First-principles data

Formula, Symmetry, System, Theory, Remark, Highest zone-center phonon [cm-1]
MgAgAs-type TiPtGe, -, under uniaxial strain of -0.75% in the [110] direction, DFT-PBEsol, without LO-TO splitting, 250
ordered Sc0.75In0.25N, No. 47, (010) plane strained biaxially by +2.4%, PET-OMat-S+D3(BJ) (machine-learned potential), without LO-TO splitting, 569
ordered ZnS0.4Se0.2Te0.4, No. 12, -, DFT-PBEsol, without LO-TO splitting, 249
Hf2PbC MAX phase, -, (0001) plane strained biaxially by -0.75%, DFT-r2SCAN, without LO-TO splitting, 594
Sr2Sb2O2S3, No. 12, "(001) in-plane biaxial strain of +2.4%, no out-of-plane cell relaxation", DFT-PBEsol, without LO-TO splitting, 614
Cu3AgCl4, I-42m, -1.6% biaxial strain in the (001) plane, DFT-HSE06, without LO-TO splitting, 228
Cu2Sb-type MnAlGe, No. 129, under uniaxial strain of -2% in the [001] direction, DFT-r2SCAN, without LO-TO splitting, 367
NbRuP, No. 216, -, DFT-PBEsol, without LO-TO splitting, 285